Calculated properties

formula, space group, theory, remark, enthalpy of formation [eV/atom]
In₄As₃Sb, "Pmm2, orthorhombic", HSE06, -, -0.31
Mg-Sr-Cu compound MgSrCu₂, "P6₃/mmc, hexagonal", HSE06, doubtful: it includes the strain energy of another functional's geometry, -0.07